First-principles data

rutile GeO2 (P42/mnm), Co on Ge's site, in its lowest form at each charge by DD-r²SCAN (remark: the supercell may bias an open shell's anisotropy; not checked against measurements) -> lowest principal elastic dipole moment at charge -2 and EF = Ev (positive sign: defect expands the lattice) 8.2 eV, middle principal elastic dipole moment at charge -2, Fermi level at VBM (sign convention: positive expands the crystal) 15.2 eV, P1 in the -2 charge state for EF = Ev (elastic dipole principal values ordered P1 ≥ P2 ≥ P3, positive for dilatation of the crystal) 16.4 eV
rock salt MgO, As_{i}, in the lowest form on its migration path by r2SCAN meta-GGA (remark: not checked against measurements) -> lowest principal elastic dipole moment at charge -1 and EF = Ev (positive sign: defect expands the lattice) 37.2 eV, middle principal elastic dipole moment at charge -1, Fermi level at VBM (sign convention: positive expands the crystal) 44.4 eV, P1 in the -1 charge state for EF = Ev (elastic dipole principal values ordered P1 ≥ P2 ≥ P3, positive for dilatation of the crystal) 44.4 eV
β-Si3N4, Sb_{N}, in its lowest form at each charge by r2SCAN meta-GGA (remark: not checked against measurements) -> lowest principal value of the force dipole tensor at defect charge q = 0 (positive when it dilates the crystal) 8.2 eV, middle principal value of the elastic dipole tensor Pij at q = 0 (positive = expands the crystal) 26.4 eV, elastic dipole tensor, max. principal value (q = 0, > 0 for expansion) 41.1 eV
wurtzite ZnO (P63mc), Li on Zn's site next to a vacancy of Zn, in its lowest form at each charge by DD-r²SCAN (remark: not checked against measurements) -> lowest principal elastic dipole moment at charge -2 and EF = Ev (positive sign: defect expands the lattice) -0.9 eV, middle principal elastic dipole moment at charge -2, Fermi level at VBM (sign convention: positive expands the crystal) -0.6 eV, P1 in the -2 charge state for EF = Ev (elastic dipole principal values ordered P1 ≥ P2 ≥ P3, positive for dilatation of the crystal) 0.0 eV
fluorite-type CoSi2, Sc_{Co} by RPBE (remark: not checked against measurements) -> lowest eigenvalue of the elastic dipole tensor (positive for lattice expansion) 4.0 eV, middle principal value of the elastic dipole tensor Pij (positive = expands the crystal) 23.9 eV, highest principal component of the elastic dipole tensor, P_max (positive for expansion of the host) 23.9 eV
A-type La2O3, Ge_{La}, in its lowest form at each charge by r2SCAN meta-GGA (remark: not checked against measurements) -> lowest principal elastic dipole moment at charge +1 and EF = Ev (positive sign: defect expands the lattice) -8.6 eV, middle principal elastic dipole moment at charge +1, Fermi level at VBM (sign convention: positive expands the crystal) -8.6 eV, P1 in the +1 charge state for EF = Ev (elastic dipole principal values ordered P1 ≥ P2 ≥ P3, positive for dilatation of the crystal) 4.8 eV
hcp Ru (P63/mmc), In on Ru's site next to a vacancy of Ru, in the lowest form on its migration path by r2SCAN meta-GGA (remark: a rival form or path lies close; the same calculation in PBEsol missed its lab check) -> lowest eigenvalue of the elastic dipole tensor (positive for lattice expansion) 1.7 eV, middle principal value of the elastic dipole tensor Pij (positive = expands the crystal) 1.9 eV, highest principal component of the elastic dipole tensor, P_max (positive for expansion of the host) 7.3 eV
face-centered cubic Rh, Zr_{Rh}-V_{Rh} complex, in the lowest form on its migration path by DFT (PBEsol) (remark: this method missed its lab check) -> lowest eigenvalue of the elastic dipole tensor (positive for lattice expansion) -1.6 eV, middle principal value of the elastic dipole tensor Pij (positive = expands the crystal) 2.8 eV, highest principal component of the elastic dipole tensor, P_max (positive for expansion of the host) 4.2 eV
monoclinic HfO2 (P21/c), Hg on Hf's site, in its lowest form at each charge by r2SCAN meta-GGA (remark: not checked against measurements) -> lowest principal elastic dipole moment at charge -2 and EF = Ev (positive sign: defect expands the lattice) 9.2 eV, middle principal elastic dipole moment at charge -2, Fermi level at VBM (sign convention: positive expands the crystal) 13.3 eV, P1 in the -2 charge state for EF = Ev (elastic dipole principal values ordered P1 ≥ P2 ≥ P3, positive for dilatation of the crystal) 20.0 eV
θ-Al2Cu (I4/mcm, No. 140), Rh_{Al} by DFT (PBEsol) (remark: not checked against measurements) -> lowest eigenvalue of the elastic dipole tensor (positive for lattice expansion) -8.5 eV, middle principal value of the elastic dipole tensor Pij (positive = expands the crystal) -2.1 eV, highest principal component of the elastic dipole tensor, P_max (positive for expansion of the host) -0.5 eV
zircon-type HfSiO4, P_{Si}-V_{Si} complex, in its lowest form at each charge by HSE06 hybrid DFT (remark: the supercell may bias an open shell's anisotropy; not checked against measurements) -> lowest principal value of the force dipole tensor at defect charge q = 0 (positive when it dilates the crystal) -8.5 eV, middle principal value of the elastic dipole tensor Pij at q = 0 (positive = expands the crystal) 4.9 eV, elastic dipole tensor, max. principal value (q = 0, > 0 for expansion) 9.7 eV
zinc blende GaAs (F-43m, No. 216), As_{Ga}-H_{i} complex, in its lowest form at each charge by r2SCAN meta-GGA -> lowest principal elastic dipole moment at charge +1 and EF = Ev (positive sign: defect expands the lattice) 3.3 eV, middle principal elastic dipole moment at charge +1, Fermi level at VBM (sign convention: positive expands the crystal) 3.3 eV, P1 in the +1 charge state for EF = Ev (elastic dipole principal values ordered P1 ≥ P2 ≥ P3, positive for dilatation of the crystal) 10.8 eV
cubic diamond (C), Cl_{C}, in its lowest form at each charge by HSE06 hybrid DFT (remark: the spin is unsure) -> lowest principal elastic dipole moment at charge +1 and EF = Ev (positive sign: defect expands the lattice) 22.2 eV, middle principal elastic dipole moment at charge +1, Fermi level at VBM (sign convention: positive expands the crystal) 37.1 eV, P1 in the +1 charge state for EF = Ev (elastic dipole principal values ordered P1 ≥ P2 ≥ P3, positive for dilatation of the crystal) 37.6 eV
wurtzite AlN (P63mc, No. 186), As_{N}-V_{N} complex, in the lowest form on its migration path by r2SCAN meta-GGA (remark: a rival form or path lies close; not checked against measurements) -> lowest principal elastic dipole moment at charge +1 and EF = Ev (positive sign: defect expands the lattice) 18.7 eV, middle principal elastic dipole moment at charge +1, Fermi level at VBM (sign convention: positive expands the crystal) 19.3 eV, P1 in the +1 charge state for EF = Ev (elastic dipole principal values ordered P1 ≥ P2 ≥ P3, positive for dilatation of the crystal) 24.9 eV
alpha-GaN, F_{i}-F_{i} complex, in its lowest form at each charge by HSE06 hybrid DFT (remark: not checked against measurements) -> lowest principal elastic dipole moment at charge -1 and EF = Ev (positive sign: defect expands the lattice) 13.3 eV, middle principal elastic dipole moment at charge -1, Fermi level at VBM (sign convention: positive expands the crystal) 14.6 eV, P1 in the -1 charge state for EF = Ev (elastic dipole principal values ordered P1 ≥ P2 ≥ P3, positive for dilatation of the crystal) 31.7 eV
β-Ga2O3 (C2/m, No. 12), F_{O}-Mg_{Ga} complex, in its lowest form at each charge by HSE06 hybrid DFT (remark: the supercell may bias an open shell's anisotropy; not checked against measurements) -> lowest principal elastic dipole moment at charge +1 and EF = Ev (positive sign: defect expands the lattice) 3.3 eV, middle principal elastic dipole moment at charge +1, Fermi level at VBM (sign convention: positive expands the crystal) 6.2 eV, P1 in the +1 charge state for EF = Ev (elastic dipole principal values ordered P1 ≥ P2 ≥ P3, positive for dilatation of the crystal) 7.5 eV